RPBE//r2SCAN+rVV10 run on bare cubic TaN(100), distorted, reaction BH3 → BH2* + H* (dissociative adsorption), 1.54 nm² cell (remark: not checked against measurements; a structure isn't fully relaxed; its electronic state is in doubt; the ideal slab's distortion is peculiar to this cell) finished: reaction energy relative to the separated reactants = -1.38 eV
r²SCAN run on Ni2Al3 intermetallic in P-3m1, No. 164, vacancy-assisted Bi migration, substitutional on the Al site, paired with an Al vacancy, chemical potentials limited by the elemental phases or spontaneous vacancy formation, competing compounds neglected (remark: this method missed its lab check; an upper bound; diffusion in real samples may be far faster) finished: Ni-rich activation energy for diffusion via equilibrium vacancies = 2.79 eV, Al-rich activation energy for diffusion via equilibrium vacancies = 3.86 eV
RPBE//rev-vdW-DF2 run on reaction Rh(EtCp)(chd)* → Rh(cyclo[CH2CHCHCHCHCH])(EtCp)* + H* on Rh(111) precovered with 5.7 NH per nm², 1.57 nm² cell, chd: 1,3-cyclohexadiene finished: E_TS relative to the gas-phase reactant = 1.90 eV
r2SCAN ΔSCF on r2SCAN+rVV10 geometries run on bare RuAl(110) surface, surface Al atom (bonded to 6 Ru and 2 Al, and to Ru of the adsorbate; 0.1 Å below the adsorbate-free surface's top heavy atom; one of 2 alike) beside intact adsorbed RuCp2, surface coverage 1.00 nm⁻² (remark: its lab check passed, but had no case like this; partly dissociated, with a bond stretched by over 18%; its calibration, in a metal, may not carry over; at best metastable, as a reacted form is lower) finished: Al 2p3/2 binding energy (referenced to the Fermi level, calibrated to one measured line) = 71.71 eV
ωB97X-D3(BJ) run on transition structure for formation of WH2(CH3)4 and SiH3CH3 via gas-phase ligand exchange of WH(CH3)5 with SiH4, reaction path with spin multiplicity 1 finished: magnitude of the imaginary vibrational frequency = 220 cm-1, internuclear distance R(W–Si) of the additional bond between the two reactant fragments = 2.92 Å, W-Si Mayer bond order (extra bond between the reactants) = 0.34, internuclear distance R(H–Si) of the additional bond between the two reactant fragments = 1.85 Å, H-Si Mayer bond order (extra bond between the reactants) = 0.20, sum of Hirshfeld atomic charges Σq over the fragment from reactant 1 = 0.08 e
DFT-LDA run on rutile-phase TiO2 containing 2 Sc in place of Ti and 1 vacant O site per 8 formula units, (110) layer lattice-matched by strain to MoO2, lowest in energy of the arrangements tried, Cm space group (remark: not checked against measurements; for one orientation of the dopants; the film keeps a shear from its dopants' order) finished: in-plane strain ε_a imposed through the basal lattice constant (tensile > 0) = 4.75 %, in-plane epitaxial strain applied through c (positive for tension) = -8.77 %
r²SCAN run on amorphous In-Ga-O with In:Ga = 1:2, In atom (bonded to 5 O; 1.99 Å from the defect) at an O vacancy (charge +2; the missing O was bonded to 2 In and 2 Ga; nearest metals In at 2.0 Å, Ga at 2.3 Å, Ga at 2.4 Å, In at 2.5 Å and In at 3.5 Å) (remark: not checked against measurements; a learned potential made the glass; without the cell's charged background, about 0.2 eV higher per unit of positive charge; with the core hole its sign may differ) finished: In 1s XPS binding energy shift (initial-state approximation) referenced to the mean of all In sites in the defect-free film = 0.06 eV, change in the atom's initial-state In 1s binding energy on introducing the defect = 0.18 eV
HSE run on Si substituting for Ga near the SiO2/GaN interfaces on both polar faces, depth 3.3 Å in GaN, interface 1 = Ga-polar (0001) GaN meeting SiO2, 4 N nearest neighbours (remark: one site in one model) finished: net spin magnetic moment in charge state +1 = 0.00 μ_B, length of the shortest bond formed by the Si atom, with N, charge state +1 = 1.771 Å, Q(Si) from IAO analysis, charge state +1 = 1.43 e
HSE run on quartz (silica) in P3221, No. 154, Si-site As next to Si-site Zr (AsSi–ZrSi), total spin moment of 1 μB in the 0 charge state and 0 μB in the -1 charge state (remark: one charge is never the lowest (negative U); from an extrapolated curve; such barriers missed their lab check, and real ones can be far lower) finished: height of the crossing point above the initial-state minimum in the configuration coordinate diagram, hole capture at q = -1 = 1.02 eV
r2SCAN on r2SCAN+rVV10 geometries run on wurtzite AlN (0001) slab model (space group P63mc, 6 cation layers, no substrate), 2×2 cell, with 1 × (F⁻ added on the positive face and H⁺ added on the negative face) per 33 Å² cell, faces named by its polarization as cut (remark: not checked against measurements; the film left that phase as it relaxed, and what it became depends on the search) finished: surface excess energy per unit area relative to the parent crystal and gaseous HF at 0 K, averaged over both sides = 1.625 J/m2, ΔE vs. bulk WZ (P63mc) + free HF at 0 K = 281.6 meV per cation
RPBE run on diffusion of the pair of substitutional S and a vacancy on Ru sites along the coincidence interface of RuAl(110) with Ti(0001), matched at 10:18 surface cells, rotated by 5.3°, Ti strained by -2.2% and -4.2% (remark: the same calculation in r2SCAN missed its lab check; an idealized interface; metastable, as the host can rebuild around the defect; a path might leave an antisite behind) finished: [001] migration barrier = 3.28 eV, [1-10] migration barrier = 3.28 eV
r2SCAN with semicore states run on amorphous In-Ga-Zn oxide (In:Ga:Zn = 2:1:2), O atom (bonded to 3 In and 1 Ga at 1.86 to 2.35 Å), defect-free, quenched sample 5 (remark: such values missed their lab check; a learned potential made the glass; the sign means little, as η is near 1) finished: ¹⁷O C_Q = -2.19 MHz
RPBE on r2SCAN+rVV10 geometries run on short-circuited Ir/o-Hf0.5Zr0.5O2/Ir heterostructure (polar Pca2_1 phase, all layers (111)-oriented), 6 cation planes thick, ordered alloy, fcc Ir strained to fit the film, abrupt single-domain model, polarization counted from cubic fluorite, with 1/2 O added for each outermost cation at its top interface, polarized away from the top interface (remark: not checked against measurements) finished: out-of-plane internal field E_int in the film (positive if parallel to the polarization) = -3.6 MV/cm
harmonic transition-state theory on RPBE//rev-vdW-DF2 run on reaction Ni(CH2CHCH2)(Cp)* → Ni(Cp)* + CH2CHCH2* on Ni-terminated δ-Ni2Si(100) (axes b < a < c) precovered with 5.7 CH3 per nm², A = 1.05 nm² (remark: the layer rearranges into a higher form than its reference, and a lower one may exist; may be too fast, as any rise to the separated fragments isn't counted) finished: log10 of the unblocked reaction probability per gas-surface encounter at 300 °C (no blocking by the layer) = -29.4
harmonic transition-state theory on rev-vdW-DF2 run on bond-breaking step SiH(CH3)3* → Si(CH3)3* + H* on chlorine-precovered ruthenium (0001), 5.9 Cl nm⁻², A = 1.02 nm² (remark: this method missed its lab check on clean surfaces' barriers; may be too fast, as any rise to the separated fragments isn't counted) finished: lg(k_fwd/s⁻¹) at 200 °C = 9.4, lg(k_fwd/s⁻¹) at 300 °C = 9.8, lg(k_fwd/s⁻¹) at 400 °C = 10.1
r2SCAN+rVV10 run on rutile SnO2(110), hydroxylated with 4.7 terminal OH/nm² and 4.7 bridging OH/nm², reaction O-H* + TiCl4 → O-TiCl3* + HCl (first ligand exchange), surface supercell of 1.29 nm² (remark: sensitive to the slab's thickness) finished: ZPE correction to the adsorption energy of the unreacted adsorbed state = 0.02 eV, zero-point vibrational contribution to the energy of reaction, from isolated reactants to isolated products = -0.13 eV
r2SCAN+rVV10//rev-vdW-DF2 run on CHOH adsorbed on the (111) surface of Ir precovered with 2.5 Me-amd per nm², 1.61 nm² cell, Me-amd: N,N'-dimethylacetamidinate (remark: the same calculation in rev-vdW-DF2 missed its lab check on clean surfaces) finished: formation energy relative to CH4(g), H2O(g) and H2(g) = 1.24 eV
r2SCAN+rVV10 run on o-Hf0.5Zr0.5O2 (Pca2₁, polar) with 3.12% of O sites vacant and uncompensated, (001) film with ε_xx = ε_yy = -2% in the film plane, one Hf16Zr16O62 SQS supercell, homogeneous reversal via space group Pbcm, O atoms traversing the cation planes (remark: not checked against measurements) finished: ferroelectric switching barrier = 118.3 meV per formula unit, end-point energy difference of the switching path (final minus initial) at fixed dopant arrangement = 1.6 meV per formula unit, P_sp (half the switching charge along c) = 64.8 μC/cm²
harmonic transition-state theory on optB88-vdW//rev-vdW-DF2 run on the reaction MoCp2* → Mo(cyclo[CCHCHCHCH])(Cp)* + H* on Si-terminated Mo3Si(110) (remark: the same calculation in rev-vdW-DF2 missed its lab check on barriers; an adsorbate's ring lies on the surface, and has nearly left its metal) finished: lg(k_fwd/s⁻¹) at 200 °C = 10.5, lg(k_fwd/s⁻¹) at 300 °C = 11.1, lg(k_fwd/s⁻¹) at 400 °C = 11.5
HSE06 ΔSCF on r2SCAN geometries run on amorphous InGaZnO_x (In/Ga/Zn molar ratio 2/1/3), Zn atom (neighbours O at 1.89, 1.91 and 1.99 Å; H at 1.81 Å; nearest metal Ga at 2.96 Å; 1.8 Å from the defect) at an O vacancy holding one H (charge +1; as H on metal; the missing O was bonded to 2 In and 2 Zn; nearest metals Zn at 2.0 Å, In at 2.1 Å, In at 2.4 Å, Zn at 2.5 Å and Zn at 3.5 Å) (remark: not checked against measurements; a learned potential made the glass; without the cell's charged background, about 0.2 eV higher per unit of positive charge) finished: Zn 2p binding energy relative to the average for zinc in the defect-free film = 0.61 eV
r2SCAN on r2SCAN+rVV10 geometries run on hexagonal 2H-WSe2 (P63/mmc) with Se sites 1% occupied by F (3.2×10²⁰ dopants/cm³), bulk layered crystal, periodic neutral dopants, undoped r2SCAN+rVV10 lattice, site symmetry m, no SOC (remark: not checked against measurements; another form is close in energy, and other methods may prefer it) finished: undoped-host energy of the conduction valley 0.25 of the way from K toward H, measured from the CBM = 0.256 eV, change on doping in the energy of the conduction valley at 0.25 of the way from K to H relative to the band edge = -0.017 eV, E_VBM − E_v(K) in the undoped host = 0.224 eV, doping-induced change in the depth of the K valence valley below the VBM = 0.002 eV
DD-PBE0 on HSE06 geometries run on baddeleyite-type hafnium oxide, Hf-site Ir (IrHf), -2 charge state, S = 1/2, symmetry close to C1 (remark: this charge is never the stable one) finished: total hafnium spin population = 0.00 electrons, total iridium spin population = 0.82 electrons, total oxygen spin population = 0.18 electrons
r2SCAN with a full core hole run on amorphous Ga-Zn-O with Ga:Zn = 1:2, O atom (neighbours Ga at 1.86 Å (which has 4 O), Zn at 1.95 Å (4 O), Ga at 2.12 Å (5 O), Zn at 2.15 Å (4 O)), pristine, quenched model 1, 1 eV broadening, energies calibrated against the measured ZnO peak (remark: such values missed their lab check; a learned potential made the glass) finished: oxygen K-edge XAS onset (0.25 Mb cross-section threshold) = 532.58 eV, center of mass of the O K-edge XAS spectrum between 528 and 548 eV = 538.96 eV, photon energy of the 1st of 2 absorption maxima at the oxygen K edge = 534.7 eV, hν at the 2nd of 2 O K-edge absorption maxima = 541.6 eV
r2SCAN+rVV10 run on Hf0.5Zr0.5O2 (polar orthorhombic, No. 29) doped with La and P on 6.25% and 6.25% of the cation sites respectively, stress-free, single Hf14Zr14La2P2O64 special quasirandom structure, collective polarization reversal through the nonpolar tetragonal intermediate (remark: not checked against measurements; the polar phase is strongly distorted; a more distorted form of the stress-free polar phase is lower) finished: end-point energy difference of the switching path (final minus initial) at fixed dopant arrangement = -10.0 meV per formula unit, P_sp (half the switching charge along c) = 33.5 μC/cm²
TASK on r2SCAN geometries run on AlAs (F-43m) with a substitutional carbon concentration of 1.4×10²¹ cm⁻³ (6.25% of the aluminum sublattice), periodic dopants in the neutral charge state, lattice vectors of the r2SCAN-relaxed undoped host, spin-orbit effects omitted (remark: not checked against measurements) finished: computed average position of the spin-minority impurity-derived gap band with respect to the valence band top = 1.78 eV, computed minimum energy E_min of the impurity-derived minority-spin gap states (vs. VBM) = 1.52 eV, computed upper edge of the minority-spin impurity band in the gap, measured from the valence band maximum = 1.88 eV, minority-spin in-gap impurity band filling = 4 %, in-gap IB weight on C (minority spin, ↓) = 25 %, degree of localisation of the minority-spin in-gap impurity band on the atoms neighbouring C = 44 %
r2SCAN+rVV10 on rescaled rev-vdW-DF2 geometries run on Mo in place of one Si atom 5.0 Å below the Ni/Si-terminated NiSi(010) surface, axes b < a < c (remark: the same calculation in rev-vdW-DF2 missed its lab check on pure metals) finished: energy to replace one silicon atom with molybdenum using the elemental solids as reservoirs = 3.08 eV
r²SCAN run on amorphous In-Ga-Zn oxide (In:Ga:Zn = 1:1:2), O atom (bonded to 2 In and 1 Ga; 2.96 Å from the defect) at interstitial H (charge -1; as a hydroxyl; nearest metals Zn at 2.5 Å, Zn at 2.6 Å, Zn at 2.6 Å, Zn at 2.6 Å and In at 2.7 Å) (remark: not checked against measurements; a learned potential made the glass; it may ionize in a larger cell; metals trap two of the electrons, and in HSE06 such forms are almost never as stable as charge +1; includes a lasting rearrangement of the glass; without the cell's charged background, about 0.2 eV higher per unit of positive charge; with the core hole its sign may differ) finished: O 1s XPS binding energy shift (initial-state approximation) referenced to the mean of all O sites in the defect-free film = 0.01 eV, change in the atom's initial-state O 1s binding energy on introducing the defect = 0.04 eV
r²SCAN run on alpha-gallium nitride, N-site As next to Ga-site B (AsN–BGa), charge +2, C1 symmetry, local vibrational mode: the 3rd highest of 8, mostly of atoms other than the defect's B (remark: may lie within the host's longitudinal optical band) finished: harmonic vibrational frequency = 773 cm-1, harmonic vibrational frequency with the defect's ¹¹B replaced by ¹⁰B = 776 cm-1
rev-vdW-DF2//r2SCAN+rVV10 run on clean GaAs(111)A-2×2, reaction Si2H6(g) → SiH3* + SiH3* (dissociative adsorption; SiH3 goes to the Ga atom and SiH3 to the As atom) at two bonded surface atoms (bare Ga and bare As), 1.66 nm² cell (remark: r2SCAN+rVV10 missed its lab check on barriers) finished: activation energy with respect to the adsorbed reactant = 1.68 eV, apparent barrier referenced to separated reactants = 1.35 eV, reverse reaction barrier = 1.48 eV, E_a,overall (largest energy increase from any state to a later one) = 1.68 eV
HSE06-D3(BJ)//r2SCAN+rVV10 run on (111)-oriented CdF2 surface, reaction Cd* + 2 F* + SiBr4(g) → Cd vacancy + CdFBr(g) + SiFBr3(g) at a top Cd atom (originally bonded to 7 F), cell area 1.50 nm² (remark: r2SCAN+rVV10 missed its lab check on which materials etch) finished: overall reaction energy per removed atom = 2.61 eV
r2SCAN+rVV10//rev-vdW-DF2 run on IrCl(CO) adsorbed on an IrSi(011) slab (axes b < a < c), Si-terminated and precovered with 2.5 Cl per nm², A = 1.57 nm² (remark: the same calculation in rev-vdW-DF2 missed its lab check on clean surfaces; an adsorbed state may be short-lived) finished: ΔE_form, energy zero set by solid Ir and CH4, H2O, HCl and H2 gases = 0.60 eV, E_ads − E_ads(clean surface), positive if weaker = 0.10 eV
r2SCAN+rVV10//rev-vdW-DF2 run on splitting of chemisorbed SiCl2CH3 into adsorbed SiClCH3 and a chlorine adatom on Si-terminated Mo5Si3(110) (remark: the same calculation in rev-vdW-DF2 missed its lab check) finished: forward activation barrier from the adsorbed reactant = 0.30 eV